First-principles data

Task: estimate the PET-OMat-S (machine-learned potential) result for SrRhGe3 (space group No. 107).
Answer: atomic volume 20.6 Å³/atom

Task: estimate the DFT (PBEsol) result for ScTiCo2(1 1 0) (space group No. 225) (8.5 Å slab).
Answer: workfunction 4.00 eV

Q: What does r2SCAN+rVV10 give for TiZrTaSe6 (space group R3)?
A: The average DOS within approximately ±0.2 eV of the Fermi level is 0.414 states/eV per atom.

Task: estimate the DFT (PBEsol) result for Ta3W2Mo3P8 (space group No. 6).
Answer: average DOS within approximately ±0.4 eV of the Fermi level 0.392 states/eV per atom

Q: What does HSE06 hybrid DFT give for a neutral xenon interstitial (Xe_i) in rock-salt potassium bromide (space group No. 225) (54-atom supercell)?
A: The calculated maximum gap around the Fermi energy is 4.661 eV and the calculated energy separation between the highest filled and lowest empty states is 4.661 eV.
In experiments on undoped KBr (NaCl structure, Fm-3m), the band gap is 7.5 eV (approximate value).

Q: What does HSE06 hybrid DFT give for SrAlSi2 (space group No. 164)?
A: The average DOS within approximately ±0.4 eV of the Fermi level is 0.131 states/eV per atom, the Voigt–Reuss–Hill shear modulus is 42.08 GPa, the polycrystalline Young's modulus (Hill) is 102.5 GPa, the elastic stiffness constant C11 is 138.2 GPa, the elastic stiffness constant C12 is 40.22 GPa and the elastic stiffness constant C13 is 28.11 GPa.

Task: estimate the HSE06 hybrid DFT result for the (0001) surface of GdCd3 (space group P63/mmc) (4.9 Å film).
Answer: magnetic moment per atom 2.10 Bohr magnetons per atom

Task: estimate the SevenNet-0 (machine-learned potential) result for a silicon atom occupying a phosphorus lattice site (SiP) in potassium difluorophosphate (space group No. 62) (on 1 of 4 sublattice sites).
Answer: ΔE_sub 0.90 eV